Computed values

Sc4In3GaO12 (P-1) by DFT-r2SCAN → electron band mass 0.46 m0
TaNbSi2C4 (P3m1), (10-10)-plane biaxial strain: -3% by DFT-r2SCAN (remark: doubtful) → density of states N(E) averaged over approximately E_F ± 0.2 eV 0.314 states/eV per atom